{"formula": "the aqueous cleavage of the Si-O bond of Si(NH2)(OH)2-OSiH3 (a cluster model of silicon oxynitride) by OH⁻ with N(CH3)4⁺", "case": "3 further explicit waters, etchant at 1 mol/L, its parts already together, associative path", "xc": "ωB97M-V/C-PCM//B3LYP-D4", "remark": "this method missed its lab check", "relative Gibbs energy of the pre-reactive complex (25 °C, separated reactants as zero) [kJ mol⁻¹]": -20.0, "ΔG_TS1 relative to the sum of the isolated reactants (Si–O bond making, T = 25 °C) [kJ mol⁻¹]": 25.7, "Gibbs free energy of the first intermediate (adduct) relative to the separated reactants at 25 °C [kJ mol⁻¹]": -1.4, "ΔG of TS2 vs. separated reactants (H transfer, 25 °C) [kJ mol⁻¹]": 9.3, "G(INT2, adduct) − G(separated reactants) at 25 °C [kJ mol⁻¹]": -6.6, "ΔG(INT3, adduct) vs. separated reactants at 25 °C [kJ mol⁻¹]": -9.7}
{"formula": "aqueous cleavage of the Si-O bond of Si(OH)3-OCH3 (a cluster model of deposited SiO2) by water (helped by H3PO4)", "case": "3 further explicit waters, etchant at 1 mol/L, associative path", "xc": "PBE0-D3(BJ)/SMD//B3LYP-D4", "remark": "this method missed its lab check", "relative Gibbs energy of the pre-reactive complex (25 °C, separated reactants as zero) [kJ mol⁻¹]": 12.2, "first transition-state free energy with respect to infinitely separated reactants (silicon–oxygen bond formation and hydrogen transfer, 25 °C) [kJ mol⁻¹]": 65.2, "Gibbs free energy of the intermediate (adduct) relative to the separated reactants at 25 °C [kJ mol⁻¹]": 65.8, "Gibbs free energy of the product complex relative to the separated reactants at 25 °C [kJ mol⁻¹]": 9.8}